| Formula | Symmetry | System | experiment | Functional | Remark | Result |
|---|---|---|---|---|---|---|
| CrMo2Se4S2 | No. 7 | at 300 K | - | r2SCAN+rVV10 | - | cubic forces at classical thermal displacements percent of harmonic 13; four phonon percent of heat carrying phonons scattering 3; tunnelling percent of conductivity 1 |
| cadmium metaarsenate (CdAs2O6) | No. 162 | at 300 K | - | r²SCAN | - | median speed (heat carriers along the worst direction) 2.2 km/s; median lifetime (heat carriers along the worst direction) 12 ps |
| Cr3Pt | No. 223 | at 300 K | - | r²SCAN | - | frequency below which heat is carried (50%) 70 cm-1; frequency below which heat is carried (90%) 222 cm-1 |
| Cu2MnSiSe4 | Pmn21 | - | - | r²SCAN | - | highest phonon frequency 425 cm-1; highest longitudinal phonon frequency at gamma 421 cm-1; mean phonon frequency 171 cm-1; Debye temperature of the mean phonon frequency 329 K; widest phonon gap 151 cm-1; zero point energy 31.9 meV/atom |
| 8H-silicon carbide | No. 186 | electrons as charge carriers | - | HSE06 with spin–orbit coupling | - | Seebeck coefficient at 600 K (doping 1e+18 per cm³) -577 μV/K; Seebeck coefficient at 600 K (doping 1e+19 per cm³) -380 μV/K; Seebeck coefficient at 600 K (doping 1e+20 per cm³) -196 μV/K; Seebeck coefficient at 600 K (doping 1e+21 per cm³) -58 μV/K |
| AlSiS | No. 166 | - | - | r2SCAN+rVV10 | - | percent change of axes for 1 percent of volume (a) 0.15; percent change of axes for 1 percent of volume (c) 0.70 |
| Mn5O9F | No. 1 | at 300 K | - | r2SCAN+U+rVV10 | - | median speed (heat carriers along the best direction) 4.1 km/s; median lifetime (heat carriers along the best direction) 13 ps |
| Sr2BN2Cl | No. 62 | - | - | r²SCAN | - | calculated least direct gap 3.35 eV |
| MnGeF6 | No. 225 | - | - | r2SCAN+U | has imaginary modes | most imaginary phonon frequency -56 cm-1; highest phonon frequency 694 cm-1; highest longitudinal phonon frequency at gamma 690 cm-1 |
| AuP | No. 74 | - | - | HSE06 with spin–orbit coupling | - | undoped carriers of each sign (900 K) 7.6e+16 per cm³ |
| AgGaTeS | No. 24 | - | - | r2SCAN+rVV10 | has imaginary modes | most imaginary phonon frequency -17 cm-1; highest phonon frequency 350 cm-1; highest longitudinal phonon frequency at gamma 350 cm-1 |
| InSe3 | No. 1 | electrons as charge carriers | - | r2SCAN with spin–orbit coupling | The undoped crystal's own electrons and holes change the coefficient by 10 μV/K or more up to 10¹⁸ per cm³ at 900 K, and the second set's often at heavier doping and lower temperature too. Those values hang on the gap, and on giving electrons and holes the same relaxation time. r2SCAN usually makes a gap too narrow. HSE06 gives these bands a gap of 1.40 eV | Seebeck coefficient at 900 K (doping 1e+18 per cm³) -468 μV/K; Seebeck coefficient at 900 K (doping 1e+19 per cm³) -423 μV/K; Seebeck coefficient at 900 K (doping 1e+20 per cm³) -235 μV/K; Seebeck coefficient at 900 K (doping 1e+21 per cm³) -73 μV/K |
| ZrSnO4 | I41/a | holes | - | HSE06 with spin–orbit coupling | - | Seebeck coefficient at 900 K (doping 1e+18 per cm³) 906 μV/K; Seebeck coefficient at 900 K (doping 1e+19 per cm³) 708 μV/K; Seebeck coefficient at 900 K (doping 1e+20 per cm³) 510 μV/K; Seebeck coefficient at 900 K (doping 1e+21 per cm³) 315 μV/K |
| Sr3Al3TaSi2O14 | No. 150 | - | - | r²SCAN | - | vibrational free energy (50 K) 80 meV/atom; vibrational free energy (100 K) 79 meV/atom; vibrational free energy (200 K) 70 meV/atom; vibrational free energy (298 K) 55 meV/atom; vibrational free energy (600 K) -24 meV/atom; vibrational free energy (1000 K) -182 meV/atom |
| ScGe3 | No. 63 | - | - | r²SCAN | - | superconducting gap 0.15 meV; gap spread 65 %; London penetration depth 45 nm; coherence length 790 nm; Sommerfeld coefficient with phonon enhancement 4.3 mJ/(K² mol of formula units); states of both spins at Fermi level 0.31 per eV per atom |
| platinum disulfide (PtS2) | No. 227 | at 600 K | - | r²SCAN | - | cubic forces at classical thermal displacements percent of harmonic 18; four phonon percent of heat carrying phonons scattering 8; tunnelling percent of conductivity 1 |
| Sr6Te3Se2S | No. 12 | at 600 K | - | r2SCAN+rVV10 | - | frequency below which heat is carried in 100 nm grains (50%) 56 cm-1; frequency below which heat is carried in 100 nm grains (90%) 108 cm-1 |
| C8H8Cl2N4Zn | Ccce | electrons | - | r2SCAN with spin–orbit coupling | - | highest power factor over relaxation time (300 K) 8.1 ×10¹⁰ W/(m K² s); highest power factor over relaxation time (600 K) 12 ×10¹⁰ W/(m K² s); highest power factor over relaxation time (900 K) 12 ×10¹⁰ W/(m K² s) |
| Sr2HfO4 | No. 138 | at 300 K | - | r²SCAN | - | frequency below which heat is carried in 100 nm grains (50%) 73 cm-1; frequency below which heat is carried in 100 nm grains (90%) 337 cm-1 |
| MnP2O7 | No. 2 | - | - | HSE06 | - | electronic permittivity 3.64; refractive index 1.91; birefringence 0.166; reflectance below the gap 0.098; electronic polarisability 13.2 Å³ per formula unit |
| ordered Sr0.2Ca0.8Se | No. 12 | - | - | r2SCAN+rVV10 | - | formation energy -2.3 eV per atom |
| Nb3Si | No. 82 | at 300 K | - | r²SCAN | - | cubic forces at classical thermal displacements percent of harmonic 13; four phonon percent of heat carrying phonons scattering 3; tunnelling percent of conductivity 2 |
| SrCaZnP2 | No. 36 | at 300 K | - | r²SCAN | - | frequency below which heat is carried (50%) 52 cm-1; frequency below which heat is carried (90%) 130 cm-1 |
| lead tellurite (PbTeO3) | No. 76 | - | - | r²SCAN | - | formation energy -1.2 eV per atom |
| Ti3TeO8 | No. 1 | - | - | r²SCAN | signs depend on the cell's orientation | piezoelectric stress coefficient (e21) 0.14 C/m²; piezoelectric stress coefficient (e22) 0.14 C/m²; piezoelectric stress coefficient (e23) 0.08 C/m²; piezoelectric stress coefficient (e24) -0.04 C/m²; piezoelectric stress coefficient (e25) 0.11 C/m²; piezoelectric stress coefficient (e26) 0.00 C/m² |
| K3Gd(PO4)2 | No. 11 | - | - | r²SCAN | - | isochoric specific heat at 298 K 0.545 J/(g K) |
| Y(SeO4)F | No. 12 | hole-type charge carriers | - | HSE06 with spin–orbit coupling | The holes are so heavy that they may hop rather than move in bands, which the calculation assumes | Seebeck coefficient at 300 K (doping 1e+18 per cm³) 790 μV/K; Seebeck coefficient at 300 K (doping 1e+19 per cm³) 591 μV/K; Seebeck coefficient at 300 K (doping 1e+20 per cm³) 393 μV/K; Seebeck coefficient at 300 K (doping 1e+21 per cm³) 190 μV/K |
| Zr(AsO4)F | No. 12 | at 600 K | - | r²SCAN | - | cubic forces at classical thermal displacements percent of harmonic 19; four phonon percent of heat carrying phonons scattering 23; tunnelling percent of conductivity 27 |
| zirconium disulfide (ZrS2) | No. 166 | at 300 K | ZrS2 (P-3m1): thermal conductivity = 2.22 W/(m K) | r2SCAN+rVV10 | - | lattice thermal conductivity 11 W/(m K); isotopically pure lattice thermal conductivity 11 W/(m K); lattice thermal conductivity in 100 nm grains 5.9 W/(m K); lattice thermal diffusivity 6.9 mm²/s; isochoric heat capacity 1.60 MJ/(m³ K); heat capacity weighted anharmonic linewidth percent of frequency 5.0 |
| K3(CO3)F | R-3c | electrons | - | HSE06 with spin–orbit coupling | - | Seebeck coefficient at 900 K (doping 1e+18 per cm³) -566 μV/K; Seebeck coefficient at 900 K (doping 1e+19 per cm³) -369 μV/K; Seebeck coefficient at 900 K (doping 1e+20 per cm³) -182 μV/K |
| CaAu2GeSe2S2 | No. 5 | - | - | r2SCAN and r2SCAN+rVV10 | signs depend on the cell's orientation | ions' part of the Pockels coefficient (r12) 0.32 pm/V; ions' part of the Pockels coefficient (r41) 1.10 pm/V; ions' part of the Pockels coefficient (r63) -0.98 pm/V; ions' part of the Pockels coefficient (r43) -0.12 pm/V; ions' part of the Pockels coefficient (r32) -0.07 pm/V; ions' part of the Pockels coefficient (r22) -0.05 pm/V |
| KCr3O8 | No. 12 | - | - | r2SCAN+U | - | energy above hull 0.0 meV/atom; density 3.02 g/cm³ |